HSE06 run on TiWPt2Si4 (P2/m) finished: computed band-gap energy = 0.00 eV